Calculated properties

## cubic In<sub>2</sub>O<sub>3</sub>, Si-Ga pair (Si<sub>In</sub>–Ga<sub>In</sub>), charge +1, on the In site with 6 O at 2.13 to 2.23 Å, atom: Ga with 5 O at 1.91 to 2.18 Å, part of the defect
HSE06 ΔSCF on r2SCAN geometries results
remark: such values missed their lab check, which had only other elements
Ga 2p BE shift referenced to the gallium-on-indium defect with charge 0: 0.26 eV

## amorphous Ga<sub>2</sub>O<sub>3</sub> (a-Ga<sub>2</sub>O<sub>3</sub>), Ga atom (neighbours O at 1.85, 1.87, 2.00 and 2.30 Å; H at 1.58 Å; nearest metal Ga at 3.00 Å; 1.58 Å from the defect) at an O vacancy holding two H (charge 0; as two H on metals; the missing O was bonded to 3 Ga; nearest metals Ga at 1.8 Å, Ga at 1.9 Å, Ga at 2.0 Å, Ga at 2.8 Å and Ga at 3.2 Å)
LAK ΔSCF on r2SCAN geometries results
remark: not checked against measurements; a learned potential made the glass
Ga 2p core-level binding energy shift relative to the Ga average in the defect-free film: -0.15 eV

## amorphous Ga-Zn oxide (Ga:Zn = 1:2), Ga atom (neighbours O at 1.83, 1.83, 1.85 and 1.89 Å; nearest metal Zn at 3.02 Å), defect-free, quenched sample 5
LAK ΔSCF on r2SCAN geometries results
remark: not checked against measurements; a learned potential made the glass
Ga 2p core-level binding energy shift relative to the Ga average in the defect-free film: -0.33 eV

## amorphous indium gallium oxide with an atomic In:Ga ratio of 1:5, Ga atom (neighbours O at 1.83, 1.83 and 1.84 Å; H at 1.67 Å; nearest metal Ga at 2.98 Å; 1.67 Å from the defect) at an O vacancy holding one H (charge +1; as H on metal; the missing O was bonded to 3 Ga; nearest metals Ga at 1.9 Å, Ga at 2.2 Å, Ga at 2.5 Å, Ga at 3.4 Å and Ga at 3.4 Å)
r2SCAN ΔSCF results
remark: not checked against measurements; a learned potential made the glass; includes a lasting rearrangement of the glass; without the cell's charged background, about 0.2 eV higher per unit of positive charge
Ga 2p core-level binding energy shift relative to the Ga average in the defect-free film: -0.02 eV

## amorphous InGaZnO<sub>4</sub> cooled from the melt at 3 K/ps, Ga atom (with a share of the trapped electrons; neighbours O at 1.89, 1.89 and 1.99 Å; nearest metal Zn at 2.50 Å; 1.43 Å from the defect) at an O vacancy with one H 2.4 Å away (charge -1; as H on metal; the missing O was bonded to 2 Ga and 1 Zn; the metals nearest to the vacant site are Zn at 1.4 Å, Ga at 1.4 Å, Ga at 2.0 Å, Zn at 3.4 Å and Zn at 3.7 Å)
LAK ΔSCF on r2SCAN geometries results
remark: not checked against measurements; a learned potential made the glass; it may ionize in a larger cell; metals trap two of the electrons, and in HSE06 such forms are almost never as stable as charge +1; without the cell's charged background, about 0.2 eV higher per unit of positive charge
Ga 2p core-level binding energy shift relative to the Ga average in the defect-free film: -0.83 eV

## Si3N4 on the polar faces of Al0.25Ga0.75N, Ga atom (bonded to 3 N at 1.95 to 1.97 Å; 1.7 Å from the defect's centre; 0.6 Å into the Al0.25Ga0.75N from the interface at the metal face (0001) of Al0.25Ga0.75N) at an N vacancy (charge +1; 1.2 Å into the amorphous Si3N4 from the interface at the metal face (0001) of Al0.25Ga0.75N) in a stack
PBEsol ΔSCF on HSE06 geometries results
remark: atoms' shifts narrowly missed their lab check; one small model of the interface
Ga 2p core-level shift (CLS) from the mean binding energy inside the Al<sub>0.25</sub>Ga<sub>0.75</sub>N in the absence of the defect: 0.44 eV
Ga 2p ΔBE (initial-state part, ref. mean BE inside Al<sub>0.25</sub>Ga<sub>0.75</sub>N without the defect): 0.75 eV
Ga 2p final-state shift vs. the average peak position in the interior of the pristine Al<sub>0.25</sub>Ga<sub>0.75</sub>N: -0.31 eV

## amorphous In-Ga-Zn-O (In:Ga:Zn = 1:2:1), Ga atom (neighbours O at 1.93, 1.94, 1.95 and 2.14 Å; H at 1.59 Å; nearest metal Zn at 2.88 Å; 1.59 Å from the defect) at an O vacancy holding one H (charge -1; as H on metal; the missing O was bonded to 1 In, 1 Ga and 1 Zn; nearest metals In at 1.6 Å, Zn at 1.9 Å, Ga at 2.1 Å, Ga at 3.1 Å and Ga at 3.3 Å)
LAK ΔSCF on r2SCAN geometries results
remark: not checked against measurements; a learned potential made the glass; it may ionize in a larger cell; metals trap two of the electrons, and in HSE06 such forms are almost never as stable as charge +1; includes a lasting rearrangement of the glass; without the cell's charged background, about 0.2 eV higher per unit of positive charge
Ga 2p core-level binding energy shift relative to the Ga average in the defect-free film: 0.08 eV

## amorphous In-Ga-Zn-O (In:Ga:Zn = 1:4:1), Ga atom (neighbours O at 1.83, 1.89 and 1.91 Å; H at 1.55 Å; nearest metal Zn at 3.12 Å; 1.55 Å from the defect) at an O vacancy with one H 2.5 Å away (charge +1; as H on metal; the missing O was bonded to 3 Ga; the metals nearest to the vacant site are Ga at 1.8 Å, Ga at 2.2 Å, Ga at 2.3 Å, Zn at 2.8 Å and Ga at 3.1 Å)
r2SCAN ΔSCF results
remark: not checked against measurements; a learned potential made the glass; without the cell's charged background, about 0.2 eV higher per unit of positive charge
Ga 2p core-level binding energy shift relative to the Ga average in the defect-free film: -0.27 eV

## amorphous Ga-Zn oxide (Ga:Zn = 1:1), Ga atom (neighbours O at 1.79, 1.85, 1.86 and 1.94 Å; nearest metal Zn at 3.01 Å), defect-free, quenched sample 6
HSE06 ΔSCF on r2SCAN geometries results
remark: not checked against measurements; a learned potential made the glass
Ga 2p core-level binding energy shift relative to the Ga average in the defect-free film: -0.06 eV

## amorphous In-Ga-Zn-O (In:Ga:Zn = 3:2:1), Ga atom (neighbours O at 1.82, 1.88 and 1.94 Å; H at 1.51 Å; nearest metal Zn at 2.76 Å; 1.51 Å from the defect) at an O vacancy holding two H (charge 0; as two H on metals; the missing O was bonded to 1 In and 2 Ga; nearest metals Ga at 2.1 Å, In at 2.1 Å, Ga at 2.4 Å, Ga at 3.2 Å and In at 3.7 Å)
r2SCAN ΔSCF results
remark: not checked against measurements; a learned potential made the glass
Ga 2p core-level binding energy shift relative to the Ga average in the defect-free film: -0.01 eV

## amorphous In-Ga-Zn-O (In:Ga:Zn = 2:1:2), Ga atom (with a share of the trapped electrons; neighbours O at 1.85, 1.85 and 1.91 Å; nearest metal Zn at 2.72 Å; 1.6 Å from the defect) at an O vacancy (charge 0; the missing O was bonded to 1 In, 1 Ga and 1 Zn; nearest metals Ga at 1.6 Å, In at 1.6 Å, Zn at 2.0 Å, In at 3.3 Å and Zn at 3.4 Å)
HSE06 ΔSCF on r2SCAN geometries results
remark: not checked against measurements; a learned potential made the glass
Ga 2p core-level binding energy shift relative to the Ga average in the defect-free film: -0.06 eV

## SiO<sub>2</sub> on InGaZnO<sub>4</sub> (both amorphous), Ga atom (bonded to 4 O at 1.81 to 1.89 Å; 2.2 Å from the defect's centre; 4.4 Å into the amorphous InGaZnO4 from the interface) at a Ga vacancy with added 2 H (charge -1; 2.4 Å into the amorphous InGaZnO4 from the interface) in a stack
HSE06 ΔSCF results
remark: atoms' shifts narrowly missed their lab check; one small model of the interface; includes a wider rearrangement of the stack; atoms move off their sites
change in the same atom's Ga 2p binding energy on introducing the defect: -0.06 eV

## SiO2 on GaN(1-100), Ga atom (bonded to 1 O at 1.87 Å and 3 N at 1.92 to 2.07 Å; 2.8 Å from the defect's centre; 1.6 Å into the GaN from the interface) at an N vacancy with added 2 H (charge 0; spin moment 1 μB; 0.3 Å into the amorphous SiO2 from the interface) in a stack
HSE06 ΔSCF results
remark: atoms' shifts narrowly missed their lab check; one small model of the interface; the mean of any spin-split line; atoms move off their sites; a lower structure may be missing
Ga 2p core-level shift (CLS) from the mean binding energy inside the GaN in the absence of the defect: 0.60 eV

## hexagonal GaN, O-Be pair (O<sub>N</sub>–Be<sub>Ga</sub>), charge 0, atom: Ga with 3 N at 1.92 to 1.94 Å and 1 O at 1.95 Å, 2.0 Å from the defect
r2SCAN ΔSCF results
remark: such values missed their lab check, which had only other elements
Ga 2p core-level shift relative to the perfect crystal: 0.37 eV
initial-state term of ΔE<sub>B</sub>(Ga 2p) (defective minus perfect crystal): 0.28 eV
final-state term of the Ga 2p CLS (referenced to the defect-free bulk): 0.09 eV

## amorphous In-Ga-Zn-O (In:Ga:Zn = 4:2:3), nearest metal to an H on metal at an O vacancy holding one H (charge -1; with two electrons trapped on metals)
HSE06 ΔSCF on r2SCAN geometries results
remark: not checked against measurements; a learned potential made the glass; without the cell's charged background, about 0.2 eV higher per unit of positive charge; some sites may ionize in a larger cell; some sites include a lasting rearrangement of the glass; most sites are probably less stable than at charge +1
mean shift in Ga 2p core-electron binding energy (ΔCEBE) across 8 sites where the atom is gallium, measured from that element's average in the defect-free film: 0.04 eV
lowest Ga 2p binding energy shift among 8 Ga sites with respect to the Ga average in the defect-free film: -0.57 eV
Ga 2p chemical shift with respect to the average Ga 2p binding energy in the defect-free film, highest of 8 sites where that atom is gallium: 0.22 eV

## amorphous gallium zinc oxide with an atomic Ga:Zn ratio of 5:1, Ga atom (with a share of the trapped electrons; neighbours O at 1.84, 1.89 and 1.93 Å; nearest metal Ga at 2.39 Å; 2.46 Å from the defect) at an O vacancy holding one H (charge -1; as H on metal; the missing O was bonded to 3 Ga; nearest metals Ga at 1.9 Å, Ga at 2.0 Å, Ga at 2.5 Å, Ga at 2.9 Å and Zn at 3.0 Å)
r2SCAN ΔSCF results
remark: not checked against measurements; a learned potential made the glass; metals trap two of the electrons; includes a lasting rearrangement of the glass; without the cell's charged background, about 0.2 eV higher per unit of positive charge
Ga 2p core-level binding energy shift relative to the Ga average in the defect-free film: -0.91 eV

## amorphous HfO2 on amorphous InGaZnO4, Ga atom (bonded to 4 O at 1.79 to 1.92 Å; 2.7 Å from the defect's centre; 6.8 Å into the amorphous InGaZnO4 from the interface) at an O vacancy (charge +2; 6.3 Å into the amorphous InGaZnO4 from the interface) in a stack
r2SCAN ΔSCF on HSE06 geometries results
remark: atoms' shifts narrowly missed their lab check; one small model of the interface; includes a wider rearrangement of the stack; atoms move off their sites
Ga 2p binding energy shift relative to the average inside the defect-free amorphous InGaZnO<sub>4</sub>: 0.25 eV

## amorphous indium gallium oxide with an atomic In:Ga ratio of 1:2, Ga atom (neighbours O at 1.81, 1.84, 1.85 and 1.85 Å; nearest metal In at 3.07 Å; 2.44 Å from the defect) at interstitial H (charge +1; as a hydroxyl; nearest metals Ga at 2.4 Å, In at 2.8 Å, Ga at 2.8 Å, In at 3.0 Å and Ga at 3.1 Å)
HSE06 ΔSCF on r2SCAN geometries results
remark: not checked against measurements; a learned potential made the glass; without the cell's charged background, about 0.2 eV higher per unit of positive charge
Ga 2p core-level binding energy shift relative to the Ga average in the defect-free film: 0.13 eV

## amorphous In-Ga-Zn-O (In:Ga:Zn = 3:1:1), Ga atom (with a share of the trapped electrons; neighbours O at 1.91, 1.91 and 2.01 Å; nearest metal In at 2.86 Å; 1.44 Å from the defect) at an O vacancy with one H 2.9 Å away (charge -1; as H on metal; the missing O was bonded to 2 In, 1 Ga and 1 Zn; the metals nearest to the vacant site are Ga at 1.4 Å, In at 2.0 Å, In at 2.2 Å, Zn at 2.4 Å and Ga at 3.2 Å)
LAK ΔSCF on r2SCAN geometries results
remark: not checked against measurements; a learned potential made the glass; the structure isn't a minimum in HSE06; it may ionize in a larger cell; metals trap two of the electrons, and in HSE06 such forms are almost never as stable as charge +1; without the cell's charged background, about 0.2 eV higher per unit of positive charge
Ga 2p core-level binding energy shift relative to the Ga average in the defect-free film: -0.54 eV

## amorphous In-Ga-Zn-O (In:Ga:Zn = 2:3:1), Ga atom (neighbours O at 1.85, 1.86, 1.93 and 1.94 Å; H at 1.87 Å; nearest metal Zn at 2.86 Å; 1.87 Å from the defect) at interstitial H (charge -1; as H on metal; nearest metals Ga at 1.9 Å, In at 1.9 Å, Ga at 3.0 Å, Ga at 3.2 Å and Ga at 3.3 Å)
r2SCAN ΔSCF results
remark: not checked against measurements; a learned potential made the glass; usually not the lowest form at this charge; without the cell's charged background, about 0.2 eV higher per unit of positive charge
Ga 2p core-level binding energy shift relative to the Ga average in the defect-free film: -0.07 eV

## amorphous In-Ga-Zn-O (In:Ga:Zn = 10:1:1), metal with a share of the trapped electrons at an O vacancy holding one H (charge -1; with two electrons trapped on metals)
HSE06 ΔSCF on r2SCAN geometries results
remark: not checked against measurements; a learned potential made the glass; without the cell's charged background, about 0.2 eV higher per unit of positive charge; most sites may ionize in a larger cell; some sites aren't minima in HSE06; some sites include a lasting rearrangement of the glass; most sites are probably less stable than at charge +1
mean shift in Ga 2p core-electron binding energy (ΔCEBE) across 7 sites where the atom is gallium, measured from that element's average in the defect-free film: -0.41 eV
lowest Ga 2p binding energy shift among 7 Ga sites with respect to the Ga average in the defect-free film: -0.71 eV
Ga 2p chemical shift with respect to the average Ga 2p binding energy in the defect-free film, highest of 7 sites where that atom is gallium: 0.07 eV
mean shift in In 3d core-electron binding energy (ΔCEBE) across 33 sites where the atom is indium, measured from that element's average in the defect-free film: -0.38 eV
lowest In 3d binding energy shift among 33 In sites with respect to the In average in the defect-free film: -1.24 eV
In 3d chemical shift with respect to the average In 3d binding energy in the defect-free film, highest of 33 sites where that atom is indium: 0.08 eV

## ordered Hf<sub>0.5</sub>Zr<sub>0.5</sub>O<sub>2</sub> [Pc, monoclinic], N-Ga pair (N<sub>O</sub>–Ga<sub>Hf</sub>), polar orthorhombic phase, Hf and Zr in alternate (001) planes, charge +2, on the O site with 2 Hf at 2.12 to 2.24 Å and 2 Zr at 2.15 to 2.26 Å, atom: Ga with 4 O at 1.85 to 2.02 Å and 1 N at 1.96 Å, part of the defect
HSE06 ΔSCF on r2SCAN geometries results
remark: such values missed their lab check, which had only other elements
Ga 2p BE shift referenced to the gallium-on-hafnium defect with charge -1: 0.27 eV

## amorphous In-Ga oxide (In:Ga = 2:1), metal with a share of the trapped electrons at an O vacancy (charge 0)
HSE06 ΔSCF on r2SCAN geometries results
remark: not checked against measurements; a learned potential made the glass; some sites may ionize in a larger cell; some sites aren't minima in HSE06; some sites include a lasting rearrangement of the glass
mean shift in Ga 2p core-electron binding energy (ΔCEBE) across 16 sites where the atom is gallium, measured from that element's average in the defect-free film: -0.44 eV
lowest Ga 2p binding energy shift among 16 Ga sites with respect to the Ga average in the defect-free film: -0.98 eV
Ga 2p chemical shift with respect to the average Ga 2p binding energy in the defect-free film, highest of 16 sites where that atom is gallium: 0.10 eV
Ga 2p XPS BE shift variability between sites where the probed atom is Ga (1 SD, n = 16): 0.28 eV
average Ga 2p binding energy shift of the 12 Ga atoms coordinated by 3 O, with respect to the Ga average in the defect-free film: -0.44 eV
average Ga 2p binding energy shift of the 4 Ga atoms coordinated by 4 O, with respect to the Ga average in the defect-free film: -0.44 eV

## Al<sub>2</sub>O<sub>3</sub> on InGaZnO<sub>4</sub> (both amorphous), Ga atom (bonded to 1 N at 1.78 Å and 2 O at 1.78 to 1.79 Å; bonded to the added N; 0.8 Å into the amorphous InGaZnO4 from the interface) at an O vacancy with 2 N in place of 2 O beside it (charge 0; 0.6 Å into the amorphous InGaZnO4 from the interface) in a stack
r2SCAN ΔSCF on HSE06 geometries results
remark: atoms' shifts narrowly missed their lab check; one small model of the interface; includes a wider rearrangement of the stack
change in the same atom's Ga 2p binding energy on introducing the defect: 0.86 eV

## amorphous In-Ga-Zn-O (In:Ga:Zn = 1:3:2), Ga atom (with a share of the trapped electrons; neighbours O at 1.86, 1.90, 1.91 and 2.10 Å; nearest metal In at 2.74 Å; 1.76 Å from the defect) at an O vacancy (charge 0; the missing O was bonded to 1 In and 2 Ga; nearest metals Ga at 1.8 Å, In at 1.8 Å, Ga at 2.8 Å, Ga at 3.3 Å and Zn at 3.3 Å)
r2SCAN ΔSCF results
remark: not checked against measurements; a learned potential made the glass
Ga 2p core-level binding energy shift relative to the Ga average in the defect-free film: -0.62 eV

## pseudomorphic Al0.25Ga0.75As on GaAs(001), added Ga atom (bonded to 3 Ga at 2.37 to 2.38 Å and 1 Al at 2.39 Å; 5.0 Å into the Al0.25Ga0.75As from the interface) at Ga on As's site (charge -2; 5.0 Å into the Al0.25Ga0.75As from the interface) in a stack
r2SCAN ΔSCF on HSE06 geometries results
remark: atoms' shifts narrowly missed their lab check; one small model of the interface; the alloy is an ordered stand-in; includes this model's interface dipole
Ga 2p core-level shift (CLS) from the mean binding energy inside the GaAs in the absence of the defect: -2.49 eV

## amorphous gallium zinc oxide with an atomic Ga:Zn ratio of 1:5, Ga atom (neighbours O at 1.84, 1.94, 1.95, 1.99 and 2.11 Å; nearest metal Zn at 2.90 Å), pristine structure from quench run 3
r2SCAN ΔSCF results
remark: not checked against measurements; a learned potential made the glass
Ga 2p core-level binding energy shift relative to the Ga average in the defect-free film: 0.11 eV

## zinc-blende GaAs [F-43m], Se on As's site next to Si on As's site, charge 0, atom: Ga with 1 Si at 2.37 Å, 2 As at 2.45 Å and 1 Se at 2.60 Å, 2.4 Å from the defect
r2SCAN ΔSCF results
remark: such values missed their lab check, which had only other elements; one k-point can split like atoms by about 0.3 eV
Ga 2p core-level shift relative to the perfect crystal: -0.04 eV
initial-state term of ΔE<sub>B</sub>(Ga 2p) (defective minus perfect crystal): -0.05 eV
final-state term of the Ga 2p CLS (referenced to the defect-free bulk): 0.01 eV

## amorphous In-Ga-Zn-O (In:Ga:Zn = 1:3:6), Ga atom (with a share of the trapped electrons; neighbours O at 1.91, 1.92 and 1.96 Å; nearest metal Zn at 2.49 Å; 1.54 Å from the defect) at an O vacancy with one H 2.9 Å away (charge -1; as H on metal; the missing O was bonded to 1 Ga and 2 Zn; the metals nearest to the vacant site are Ga at 1.5 Å, Zn at 1.7 Å, Zn at 1.8 Å, Zn at 2.7 Å and Ga at 3.3 Å)
LAK ΔSCF on r2SCAN geometries results
remark: not checked against measurements; a learned potential made the glass; metals trap two of the electrons, and in HSE06 such forms are almost never as stable as charge +1; without the cell's charged background, about 0.2 eV higher per unit of positive charge
Ga 2p core-level binding energy shift relative to the Ga average in the defect-free film: -0.45 eV

## Al2O3 on Al0.25Ga0.75N(0001), Ga atom (bonded to 1 O at 1.91 Å and 3 N at 1.93 to 1.97 Å; 3.5 Å from the defect's centre; 0.9 Å into the Al0.25Ga0.75N from the interface at the Ga face (0001) of Al0.25Ga0.75N) at interstitial H (charge +1; 0.7 Å into the amorphous Al2O3 from the interface at the Ga face (0001) of Al0.25Ga0.75N) in a stack
r2SCAN ΔSCF on HSE06 geometries results
remark: atoms' shifts narrowly missed their lab check; one small model of the interface; the glass has partly ordered; a bond of the stack has broken
change in the same atom's Ga 2p binding energy on introducing the defect: 0.39 eV

## amorphous Ga-Zn oxide (Ga:Zn = 2:1), Ga atom (neighbours O at 1.81, 1.82, 1.89 and 2.05 Å; nearest metal Zn at 2.81 Å; 2.94 Å from the defect) at an O vacancy (charge +2; the missing O was bonded to 2 Ga and 1 Zn; nearest metals Zn at 2.4 Å, Ga at 2.5 Å, Ga at 2.8 Å, Ga at 2.9 Å and Zn at 3.3 Å)
r2SCAN ΔSCF results
remark: not checked against measurements; a learned potential made the glass; without the cell's charged background, about 0.2 eV higher per unit of positive charge
Ga 2p core-level binding energy shift relative to the Ga average in the defect-free film: 0.50 eV

## cubic GaP, O-N pair (O<sub>P</sub>–N<sub>P</sub>), charge -1, atom: Ga with 1 O at 2.02 Å, 2 P at 2.43 to 2.46 Å and 1 Ga at 2.62 Å, 2.0 Å from the defect
HSE06 ΔSCF on r2SCAN geometries results
remark: such values missed their lab check, which had only other elements; one k-point can split like atoms by about 0.3 eV
Ga 2p core-level shift relative to the perfect crystal: -0.35 eV